{"compound": "monoclinic HfO2", "space_group": "P21/c", "system": "Y on Hf's site next to interstitial Li, charge -1, spin 1/2, about C1 symmetry, nucleus: Hf with 7 O at 2.06 to 2.27 Å and 1 Li at 2.44 Å, with the most spin", "method": "r2SCAN on HSE06 geometries", "remark": "hardly checked against measurements for such a metal; this charge is never the stable one; the orbital term is left out, and may be large; the isotropic part lacks core polarization", "isotropic ¹⁷⁷Hf hyperfine coupling a [MHz]": -4.67, "axial ¹⁷⁷Hf hyperfine coupling b (A∥ = a + 2b) [MHz]": 6.17}